transition-state theory on r2SCAN+rVV10 run on clean Si(001)-2×1, with one Sb atom just under the site, reaction SiH2Cl2(g) → SiHCl2* + H* (dissociative adsorption) at the two atoms of one dimer (bare Si and bare Si), 2.36 nm² cell (remark: this method missed its lab check on barriers) finished: lg(r/s⁻¹) per free surface site, gas → TS, 1 Torr, 400 °C = 1.9, lg(r/s⁻¹) per free surface site, gas → TS, 1 Torr, 600 °C = 1.8, lg(r/s⁻¹) per free surface site, gas → TS, 1 Torr, 800 °C = 1.7, lg(r/s⁻¹) per free surface site, gas → TS, 1 Torr, 1000 °C = 1.7, log10[k(400 °C)/s⁻¹], starting from the adsorbed state = 10.4, log10[k(600 °C)/s⁻¹], starting from the adsorbed state = 10.8
PBEsol ΔSCF on r2SCAN+rVV10 geometries run on Si(100)-(2×1):H,OH with one of each on every dimer and all OH along the same edge of the row, C atom (in C3H6O2; bonded to 2 H and 2 C) of reacted EtCOOH (inserted into a surface Si-Si bond), adsorbed at an areal density of 0.85/nm² (remark: not checked against measurements; other products may be lower) finished: core-level C 1s binding-energy shift (relative to C bonded to 2 H and 2 C in gaseous EtCOOH) = -1.94 eV
B3LYP-D4/C-PCM run on the second transition state in the aqueous cleavage of the In-As bond of In(OH)2(H2O)-AsH2 (a cluster model of InAs) by water, 3 further explicit waters, in pure water, hydrolysis; at this point: In-As breaks finished: distance between the central In and the leaving As = 3.551 Å, imaginary frequency magnitude = 47 1/cm
B2GP-PLYP-D3(BJ)//ωB97X-D3(BJ) run on gaseous AlCl2(NHtBu), name: (tert-butylamido)dichloroaluminium finished: ionization energy without geometry relaxation = 9.24 eV
B2GP-PLYP-D3(BJ)//ωB97X-D3(BJ) run on gas-phase dissociation GaMe3(SMe2) → GaMe2(SMe2) + CH3 (remark: not checked against measurements) finished: dissociation energy at 0 K = 3.24 eV
scalar-relativistic PBE0 run on an isolated pair of neutral Ne and I atoms, lowest electronic state found, relative to the separate atoms (remark: not checked against measurements) finished: pair interaction energy at an interatomic distance of 3 Å = 0.043 eV
ωB97X-D3(BJ) run on gaseous CuCl(NH3), name: amminechlorocopper finished: stockholder (Hirshfeld) charge on Cu = 0.25 e, stockholder (Hirshfeld) charge on Cl = -0.48 e, net Hirshfeld charge on coordinated NH₃ = 0.23 e
PBE0-D3(BJ)/SMD//B3LYP-D4 run on cleavage of the Si–N bond by H3PO4 in water for the Si(CH3)3-NHSiH3 cluster model of SiCN, adduct-free direct pathway, 1 M etchant, 3 added explicit waters (remark: this method missed its lab check; ωB97M-V's Si-N barriers are far below those from measured etch rates) finished: effective activation Gibbs energy at 25 °C (maximum rise above the lowest preceding minimum, reactants included) = 50.0 kJ mol⁻¹, log10(k_Eyring/s⁻¹) per bond at 25 °C with 1 mol/L etchant = 4.0
harmonic transition-state theory on optB88-vdW//rev-vdW-DF2 run on dissociation of adsorbed CH3C(CH)OH into adsorbed CH2C(CH)OH and H on Ru(10-15) (remark: the same calculation in rev-vdW-DF2 missed its lab check on barriers) finished: log10(kf/s⁻¹) at 200 °C = 7.0, log10(kf/s⁻¹) at 300 °C = 8.0, log10(kf/s⁻¹) at 400 °C = 8.7, 300 °C reverse rate constant per site at unit coverages, log10(k/s⁻¹) = 5.0
HSE06 on r2SCAN geometries run on a-InZnO (In:Zn = 1:2), In atom (bonded to 6 O; 3.49 Å from the defect) at interstitial H (charge -1; as a hydroxyl; nearest metals Zn at 2.5 Å, Zn at 2.5 Å, Zn at 2.6 Å, Zn at 2.6 Å and In at 2.7 Å) (remark: such values missed their lab check, which had only other elements; a learned potential made the glass; it may ionize in a larger cell; metals trap two of the electrons, and in HSE06 such forms are almost never as stable as charge +1) finished: ¹¹⁵In nuclear quadrupole coupling constant (C_Q) = 300 MHz
r2SCAN+rVV10 run on clean m-HfO2(-111), surface Hf atom (bonded to 6 O, and to Br of the adsorbate; 1.1 Å below the adsorbate-free surface's top heavy atom) beside intact adsorbed HBr, adsorbed at an areal density of 0.76/nm² (remark: at best metastable, as a reacted form is lower) finished: shortest Hf–O bond = 2.03 Å, maximum Hf–O bond length = 2.24 Å, Hf(surface)-Br(adsorbate) bond distance = 3.05 Å
HISS run on defect-free O site near the all-amorphous interface of Al2O3 on InGaZnO4, 6.4 Å into the amorphous InGaZnO4 from interface 1, total charge +1, reaction: among the atoms of O-H, a step that breaks In-O, Zn-O and O-H and forms Zn-O and O-H (remark: one path at one site in one model; not checked against measurements) finished: reaction energy, ΔE = 0.29 eV
rev-vdW-DF2 run on CH3CH(CH3)OH adsorbed on Ir(111) (remark: this method missed its lab check) finished: Ead (negative = bound) = -0.86 eV, formation energy relative to CH4(g), H2O(g) and H2(g) = 1.27 eV
scalar-relativistic ωB97M-V run on pair of neutral Rb and Bi atoms in vacuum, lowest electronic state found, relative to the separated-atom limit (remark: not checked against measurements; lacks spin-orbit coupling, which matters here) finished: pair interaction energy at an interatomic distance of 1.1 Å = 191.9 eV, pair interaction energy at an interatomic distance of 1.2 Å = 130.3 eV, pair interaction energy at an interatomic distance of 1.3 Å = 89.93 eV, pair interaction energy at an interatomic distance of 1.4 Å = 62.63 eV, pair interaction energy at an interatomic distance of 1.5 Å = 43.81 eV, pair interaction energy at an interatomic distance of 1.6 Å = 30.70 eV
r2SCAN+rVV10 run on one Cs atom on free-standing monolayer h-BN with a four-atom hole (one B and its three neighbours), where it lands, in a periodic sheet of 68 atoms finished: highest occupied level relative to vacuum on the atom side = -1.86 eV, bottom empty electronic level, measured from the vacuum level on the side where the atom sits = -1.56 eV
DFT-r2SCAN run on an O vacancy near the interface of amorphous HfO2 on amorphous SiO2, 5.4 Å into the amorphous SiO2 from interface 1, total charge 0, reaction: Si-Si + H2 → Si-H + H-Si (remark: one path at one site in one model; the products have a lower arrangement; not checked against measurements) finished: reverse reaction barrier = 1.75 eV, reaction energy, ΔE = 1.54 eV